DFT results

parallel-aligned GaSe homobilayer with AbbA-BccB stacking order, out-of-plane pressure of 1 GPa, stacking labeled bottom to top, anions in uppercase
functional: optB86b-vdW
remark: not checked against measurements
valence band maximum relative to the vacuum above: -5.575 eV
conduction band minimum relative to the vacuum above: -4.198 eV

vdW heterobilayer (top layer MgCl2, bottom layer SnS2, 0° twist, AbC AbC stacking), stacking listed bottom to top, anions in uppercase, layers strained to a common in-plane lattice constant
functional: rev-vdW-DF2 with spin-orbit coupling
remark: not checked against measurements
valence band maximum relative to the vacuum above (at 0.28 of the way from Γ to M): -6.791 eV
share of the valence band maximum on layer 1 from the bottom: 100 %
share of the valence band maximum on layer 2 from the bottom: 0.00 %
conduction band minimum relative to the vacuum above (at M): -5.303 eV
share of the conduction band minimum on layer 1 from the bottom: 99 %
share of the conduction band minimum on layer 2 from the bottom: 1 %

van der Waals bilayer of WSSe in AbA BcB registry with the Se sides of its two Se-W-S layers facing each other, biaxially strained by -2%, stacking written from the bottom layer up, anion sites capitalized
functional: rev-vdW-DF2
remark: not checked against measurements
valence band maximum relative to the vacuum above: -5.947 eV
conduction band minimum relative to the vacuum above: -4.516 eV

parallel AbC AbC-stacked bilayer CaBr2 (CdI2-type), stacking listed bottom to top, anions in uppercase
functional: LDA
remark: not checked against measurements
valence band maximum relative to the vacuum above: -7.542 eV
conduction band minimum relative to the vacuum above: -3.105 eV

bilayer of H-WSTe (Te-W-S from the bottom) on H-WSTe (S-W-Te from the bottom) in AbA BcB stacking, stacking listed bottom to top, anions in uppercase
functional: optB86b-vdW
remark: not checked against measurements
valence band maximum relative to the vacuum above: -5.894 eV
conduction band minimum relative to the vacuum above: -4.800 eV

CuInP2S6-type AgScP2Se6 monolayer, P up, relaxed from a polar starting geometry
functional: r2SCAN
remark: not checked against measurements; it has no polar well
valence band maximum relative to the vacuum above: -5.957 eV
conduction band minimum relative to the vacuum above: -4.010 eV

bilayer of GaSe-type GaInS2 (S-In-Ga-S from the bottom) on SnSe2 in AbC BaaB stacking, stacking listed bottom to top, anions in uppercase, layers strained to a common in-plane lattice constant
functional: LDA
remark: not checked against measurements
valence band maximum relative to the vacuum above: -5.686 eV
conduction band minimum relative to the vacuum above: -5.137 eV

bilayer of GaSe-type In2SSe (S-In-In-Se from the bottom) on InSe in AbbA BaaB stacking, stacking listed bottom to top, anions in uppercase, layers strained to a common in-plane lattice constant
functional: LDA
remark: not checked against measurements
valence band maximum relative to the vacuum above: -5.835 eV
conduction band minimum relative to the vacuum above: -4.673 eV

a parallel bilayer of CdBr2 in AbC BcA stacking, sites lettered from the bottom, anions in capitals
functional: LDA
remark: not checked against measurements
valence band maximum relative to the vacuum above: -7.205 eV
conduction band minimum relative to the vacuum above: -4.217 eV